A Zn atom (neighbours O at 1.89, 1.97 and 2.06 Å; H at 1.60 Å; nearest metal Zn at 2.80 Å; 1.6 Å from the defect) at interstitial H (charge -1; as H on metal; nearest metals Zn at 1.6 Å, In at 2.0 Å, Zn at 2.4 Å, Zn at 2.7 Å and Zn at 3.1 Å) in amorphous In-Zn oxide (In:Zn = 1:1) was studied in r2SCAN ΔSCF (remark: not checked against measurements; a learned potential made the glass; usually not the lowest form at this charge; includes a lasting rearrangement of the glass; without the cell's charged background, about 0.2 eV higher per unit of positive charge), where its ΔEB(Zn 2p) with respect to the pristine-film Zn average equals -0.13 eV. A Zn atom (neighbours O at 1.99, 2.03, 2.06 and 2.08 Å; H at 1.73 Å; nearest metal In at 2.93 Å; 1.73 Å from the defect) at an O vacancy with one H 2.7 Å away (charge -1; as H on metal; the missing O was bonded to 1 In and 2 Zn; the metals nearest to the vacant site are Zn at 1.2 Å, Zn at 1.8 Å, In at 2.3 Å, Ga at 2.9 Å and Ga at 2.9 Å) in amorphous InGaZnO4 was studied in LAK ΔSCF on r2SCAN geometries (remark: not checked against measurements; a learned potential made the glass; metals trap two of the electrons, and in HSE06 such forms are almost never as stable as charge +1; without the cell's charged background, about 0.2 eV higher per unit of positive charge), where its ΔEB(Zn 2p) with respect to the pristine-film Zn average equals -0.11 eV. A Zn atom (neighbours O at 1.97, 1.99 and 2.05 Å; H at 1.64 Å; nearest metal Zn at 2.83 Å; 1.64 Å from the defect) at interstitial H (charge -1; as H on metal; nearest metals Zn at 1.6 Å, In at 2.0 Å, In at 3.3 Å, In at 3.3 Å and Zn at 3.4 Å) in amorphous oxide with a metal composition of In:Ga:Zn = 5:1:6 was studied in HSE06 ΔSCF on r2SCAN geometries (remark: not checked against measurements; a learned potential made the glass; usually not the lowest form at this charge; without the cell's charged background, about 0.2 eV higher per unit of positive charge), where its ΔEB(Zn 2p) with respect to the pristine-film Zn average equals -0.33 eV. Within r2SCAN ΔSCF on HSE06 geometries, a Zn atom (bonded to 3 O at 1.88 Å; 2.6 Å from the defect's centre; 2.7 Å into the amorphous InGaZn4O7 from the interface) at an O vacancy (charge +2; 1.4 Å into the amorphous InGaZn4O7 from the interface) in a stack of Al2O3 on InGaZn4O7 (both amorphous) (remark: atoms' shifts narrowly missed their lab check; one small model of the interface) is found to have a change in the same atom's Zn 2p binding energy on introducing the defect of 1.06 eV. Ge_Zn in zinc-blende ZnSe (F-43m, No. 216) (charge 0, atom: Zn with 4 Se at 2.44 to 2.45 Å, 4.1 Å from the defect) was studied in r2SCAN ΔSCF (remark: such values missed their lab check, which had only other elements), where its change in zinc 2p binding energy from its perfect-crystal value equals -0.02 eV, its Zn 2p initial-state CLS vs. defect-free bulk equals 0.01 eV and its ΔEB(Zn 2p) due to final-state effects (vs. the pristine host) equals -0.03 eV. Within HSE06 ΔSCF on r2SCAN geometries, a Zn atom (neighbours O at 1.89, 1.98, 2.04 and 2.07 Å; nearest metal Ga at 2.70 Å; 3.66 Å from the defect) at an O vacancy (charge +2; the missing O was bonded to 2 In and 1 Ga; nearest metals In at 2.3 Å, In at 2.3 Å, Ga at 3.2 Å, Ga at 3.3 Å and Ga at 3.3 Å) in amorphous oxide with a metal composition of In:Ga:Zn = 1:1:2 (remark: not checked against measurements; a learned potential made the glass; includes a lasting rearrangement of the glass; without the cell's charged background, about 0.2 eV higher per unit of positive charge) is found to have a ΔEB(Zn 2p) with respect to the pristine-film Zn average of -0.13 eV. Within r2SCAN ΔSCF, a Zn atom (neighbours O at 1.99, 2.02 and 2.04 Å; H at 1.58 Å; nearest metal Zn at 2.80 Å; 1.58 Å from the defect) at interstitial H (charge -1; as H on metal; nearest metals Zn at 1.6 Å, Zn at 1.8 Å, Ga at 3.2 Å, Ga at 3.4 Å and Zn at 3.5 Å) in amorphous Ga-Zn oxide (Ga:Zn = 1:2) (remark: not checked against measurements; a learned potential made the glass; usually not the lowest form at this charge; includes a lasting rearrangement of the glass; without the cell's charged background, about 0.2 eV higher per unit of positive charge) is found to have a ΔEB(Zn 2p) with respect to the pristine-film Zn average of -0.06 eV. A Zn atom (with a share of the trapped electrons; neighbours O at 2.00, 2.02 and 2.05 Å; nearest metal Zn at 2.53 Å; 1.69 Å from the defect) at an O vacancy (charge 0; the missing O was bonded to 1 Ga and 3 Zn; nearest metals Zn at 1.7 Å, Zn at 1.7 Å, Zn at 1.9 Å, Ga at 2.1 Å and Ga at 3.3 Å) in amorphous oxide with a metal composition of In:Ga:Zn = 1:3:6 was studied in HSE06 ΔSCF on r2SCAN geometries (remark: not checked against measurements; a learned potential made the glass), where its ΔEB(Zn 2p) with respect to the pristine-film Zn average equals -0.13 eV.